Calculated properties

Formula & Space group & Method & Remark & Result \\
\hline
zinc-blende CuCl & F-43m & r²SCAN & signs depend on the cell's orientation & piezoelectric stress coefficient e$_{14}$ 0.47 C/m² \\
AgI & F-43m & r²SCAN+rVV10 and r²SCAN & signs depend on the cell's orientation & piezoelectric stress coefficient e$_{14}$ 0.23 C/m² \\
YNiSb & F-43m & r²SCAN & signs depend on the cell's orientation & piezoelectric stress coefficient e$_{14}$ 0.39 C/m² \\
BaYCuFeO$_5$ & P4mm & PBEsol+U & signs depend on the cell's orientation & piezoelectric stress coefficient e$_{15}$ 0.41 C/m²; piezoelectric stress coefficient e$_{31}$ 0.30 C/m²; piezoelectric stress coefficient e$_{33}$ 2.09 C/m² \\
BiO(NO$_3$) & Aem2 & r²SCAN+rVV10 and r²SCAN & signs depend on the cell's orientation & piezoelectric stress coefficient e$_{15}$ 0.34 C/m²; piezoelectric stress coefficient e$_{24}$ 0.60 C/m²; piezoelectric stress coefficient e$_{31}$ 0.51 C/m²; piezoelectric stress coefficient e$_{32}$ 1.23 C/m²; piezoelectric stress coefficient e$_{33}$ 1.85 C/m² \\
CoSi$_3$P$_3$ & P2$_1$ & r²SCAN & signs depend on the cell's orientation & piezoelectric stress coefficient e$_{14}$ -0.04 C/m²; piezoelectric stress coefficient e$_{16}$ -0.02 C/m²; piezoelectric stress coefficient e$_{21}$ 0.05 C/m²; piezoelectric stress coefficient e$_{22}$ -0.04 C/m²; piezoelectric stress coefficient e$_{23}$ 0.05 C/m²; piezoelectric stress coefficient e$_{25}$ 0.02 C/m² \\
K2Al2Si3O10 & Fdd2 & r²SCAN & signs depend on the cell's orientation & piezoelectric stress coefficient e$_{15}$ 0.46 C/m²; piezoelectric stress coefficient e$_{24}$ -0.04 C/m²; piezoelectric stress coefficient e$_{31}$ 0.00 C/m²; piezoelectric stress coefficient e$_{32}$ 0.30 C/m²; piezoelectric stress coefficient e$_{33}$ 0.94 C/m² \\
FeTiO3 & Cc & r²SCAN+U and HSE06 & signs depend on the cell's orientation & piezoelectric stress coefficient e$_{11}$ 1.26 C/m²; piezoelectric stress coefficient e$_{12}$ -0.85 C/m²; piezoelectric stress coefficient e$_{13}$ -0.06 C/m²; piezoelectric stress coefficient e$_{15}$ 2.30 C/m²; piezoelectric stress coefficient e$_{24}$ 2.27 C/m²; piezoelectric stress coefficient e$_{26}$ -0.70 C/m² \\
C$_8$H$_4$O$_4$Sn & C2 & r²SCAN+rVV10 and r²SCAN & signs depend on the cell's orientation & piezoelectric stress coefficient e$_{34}$ -0.07 C/m²; piezoelectric stress coefficient e$_{36}$ -0.06 C/m² \\
ordered In$_{0.125}$Ga$_{0.875}$As & F-43m & r²SCAN & signs depend on the cell's orientation & piezoelectric stress coefficient e$_{14}$ -0.23 C/m² \\
Ga2GeTe & I-42d & r²SCAN+rVV10 and r²SCAN & signs depend on the cell's orientation & piezoelectric stress coefficient e$_{14}$ 0.33 C/m²; piezoelectric stress coefficient e$_{36}$ 0.36 C/m² \\
Be$_2$PN$_3$ & Cmc2$_1$ & r²SCAN & signs depend on the cell's orientation & piezoelectric stress coefficient e$_{15}$ 0.12 C/m²; piezoelectric stress coefficient e$_{24}$ 0.20 C/m²; piezoelectric stress coefficient e$_{31}$ 0.08 C/m²; piezoelectric stress coefficient e$_{32}$ 0.01 C/m²; piezoelectric stress coefficient e$_{33}$ -0.04 C/m² \\
BaAu$_2$GeSeS$_3$ & P1 & r²SCAN+rVV10 and r²SCAN & signs depend on the cell's orientation & piezoelectric stress coefficient e$_{31}$ -0.05 C/m²; piezoelectric stress coefficient e$_{32}$ 0.04 C/m²; piezoelectric stress coefficient e$_{33}$ 0.01 C/m²; piezoelectric stress coefficient e$_{34}$ 0.00 C/m²; piezoelectric stress coefficient e$_{35}$ -0.16 C/m²; piezoelectric stress coefficient e$_{36}$ 0.00 C/m² \\
AgIn$_3$P$_2$Te$_2$ & P-4m2 & r²SCAN+rVV10 and r²SCAN & signs depend on the cell's orientation & piezoelectric stress coefficient e$_{15}$ 0.03 C/m²; piezoelectric stress coefficient e$_{31}$ 0.09 C/m² \\
TeO$_2$ & Fdd2 & r²SCAN & signs depend on the cell's orientation & piezoelectric stress coefficient e$_{15}$ -1.26 C/m²; piezoelectric stress coefficient e$_{24}$ -1.64 C/m²; piezoelectric stress coefficient e$_{31}$ -0.73 C/m²; piezoelectric stress coefficient e$_{32}$ -0.59 C/m²; piezoelectric stress coefficient e$_{33}$ -0.86 C/m² \\
HgBeSe2 & I-42d & r²SCAN & signs depend on the cell's orientation & piezoelectric stress coefficient e$_{14}$ 0.23 C/m²; piezoelectric stress coefficient e$_{36}$ -0.07 C/m² \\